Simulation summary

Ba₂Zn₂SiSn (P6̄m2), Sr on the Ba site, site fraction 1/8; DFT (r2SCAN); density of states within about 0.4 eV of the Fermi level 0.302 states/eV per atom
CuAg₇ (I4/mmm), neutral antisite Cu on the Ag sublattice (next to 8 Ag and 4 Cu), 32 atoms per supercell; HSE12; density of states within about 0.4 eV of the Fermi level 0.228 states/eV per atom
Au₃Pd₄Ti (C2/m), Cu on the Au site (next to 4 Au and 8 Pd), site fraction 1/12; DFT-PBEsol; density of states within about 0.4 eV of the Fermi level 0.531 states/eV per atom
WTa₂S₅Se (Cm); r2SCAN+SOC; density of states within about 0.4 eV of the Fermi level 0.503 states/eV per atom
Ni₁₁HfP (C2/m), neutral Ni vacancy (next to 1 Hf, 12 Ni and 1 P), 26 atoms per supercell; DFT-PBEsol; density of states within about 0.4 eV of the Fermi level 1.363 states/eV per atom
Zr2PdSb3 (P-4m2); LAK; density of states within about 0.4 eV of the Fermi level 0.457 states/eV per atom
InZnSr₆ (C2/m), Hf on the Sr site (12-fold site), site fraction 1/24; DFT-PBEsol; density of states within about 0.4 eV of the Fermi level 1.062 states/eV per atom
Mn (P6/mmm); MGGAC; density of states within about 0.4 eV of the Fermi level 1.194 states/eV per atom
AlNb₄C₃ MAX phase, Fe on the Al site, doped with 25% iron; r2SCAN+rVV10; density of states within about 0.4 eV of the Fermi level 0.359 states/eV per atom; spin polarisation near the Fermi level -3.93 %; net spin moment of the cell 2.673 μB; largest spin moment on one atom 2.958 μB
VWMoRu (F-43m), Cr substituting for V, 1 in 8; DFT-PBEsol; density of states within about 0.4 eV of the Fermi level 0.984 states/eV per atom; spin polarisation near the Fermi level 7.73 %; net spin moment of the cell 2.467 μB; largest spin moment on one atom 2.048 μB
Ga₃Ag₃Ca (P2₁/m); hybrid DFT (HSE06); density of states within about 0.4 eV of the Fermi level 0.310 states/eV per atom
YbPtBi (F-43m), Pd substituting for Pt, 1 in 16; HSEsol; density of states within about 0.4 eV of the Fermi level 1.197 states/eV per atom
rock-salt GaTe (Fm3̄m), Au on the Ga site, site fraction 1/16; hybrid DFT (HSE06); density of states within about 0.4 eV of the Fermi level 0.327 states/eV per atom
CsCl-type RuTi; mBEEF; density of states within about 0.4 eV of the Fermi level 0.248 states/eV per atom
Ba2Ag3Al4Sn (C222); hybrid DFT (HSE06); density of states within about 0.4 eV of the Fermi level 0.448 states/eV per atom
NiTi₄Zr₃Si₈ (Pm), neutral Ni self-interstitial, 32 atoms per supercell; DFT-PBEsol (remark: doubtful: the average over energy may be far from the value at the Fermi level itself, and can even change the other way); density of states within about 0.4 eV of the Fermi level 0.444 states/eV per atom
Sn₂MnSbO₈ (Cmmm); AM05; density of states within about 0.4 eV of the Fermi level 0.144 states/eV per atom; spin polarisation near the Fermi level 97.74 %; largest spin moment on one atom 3.625 μB
BiGaS₂ (P1̄); OFR2 (remark: doubtful); density of states within about 0.4 eV of the Fermi level 0.122 states/eV per atom
AlCr₈Zr₃ (P3m1), W on the Zr site (next to 12 Cr and 4 Zr), site fraction 1/9; DFT (r2SCAN); density of states within about 0.4 eV of the Fermi level 0.908 states/eV per atom
Nb4Sn3 (I4/mmm); AM05; density of states within about 0.4 eV of the Fermi level 0.583 states/eV per atom
Ag5Sn (R32); N12; density of states within about 0.4 eV of the Fermi level 0.284 states/eV per atom
Fe₇Mn (P4/mmm), Ti on the Mn site, site fraction 1/4; DFT (r2SCAN) (remark: doubtful: the cell isn't fully relaxed); density of states within about 0.4 eV of the Fermi level 0.819 states/eV per atom; spin polarisation near the Fermi level -53.17 %; net spin moment of the cell 80.92 μB; largest spin moment on one atom 3.275 μB
Zr2PdNiCu2Ga2 (P-4m2), neutral Cu vacancy (8-fold site), 32-atom cell; optB88-vdW; density of states within about 0.4 eV of the Fermi level 0.465 states/eV per atom
Ga₅Ta₆ (P6₃/mmc), Cd on the Ga site (next to 8 Ta), site fraction 1/20; TM; density of states within about 0.4 eV of the Fermi level 0.458 states/eV per atom